First-principles data

amorphous indium-gallium oxide (1:1 In:Ga), O atom (bonded to 2 In and 2 Ga; 3.50 Å from the defect) at an O vacancy holding one H (charge +1; as H on metal; the missing O was bonded to 3 In and 1 Ga; nearest metals Ga at 1.8 Å, In at 2.3 Å, In at 2.4 Å, Ga at 3.2 Å and In at 3.3 Å) by r2SCAN (remark: not checked against measurements; a learned potential made the glass; without the cell's charged background, about 0.2 eV higher per unit of positive charge; with the core hole its sign may differ) -> initial-state O 1s binding-energy shift (relative to its element's mean in the defect-free film) 0.48 eV, initial-state O 1s binding-energy shift (relative to the same atom without the defect) 0.30 eV
bare monoclinic WO3(001), ordered monolayer of the amine C8H19N (R-NH2 → RNH2*, R = octyl), 3.69 molecules per nm², 2 per cell by r²SCAN+rVV10 on rev-vdW-DF2 geometries (remark: this kind of calculation missed its lab check; such changes were mostly too negative) -> change in work function on coating (the step in the vacuum level, with no band bending) -2.02 eV
cuprite cuprous oxide, Na replacing Cu, in the q = 0 charge state by r2SCAN (remark: such values missed their lab check) -> initial-state O 1s binding-energy shift from the perfect crystal (mean over 2 atoms 2.1 Å from the defect's centre) -0.90 eV, initial-state O 1s binding-energy shift from the perfect crystal (mean over 5 atoms 3.5 Å from the defect's centre) 0.10 eV
H + B system (two neutral atoms in free space), lowest unrestricted SCF solution located by scalar-relativistic Hartree-Fock (remark: unlike r2SCAN's) -> net number of unpaired spins (0.25 Å apart) 2, net number of unpaired spins (0.5 Å apart) 2, net number of unpaired spins (0.6 Å apart) 2, net number of unpaired spins (0.7 Å apart) 2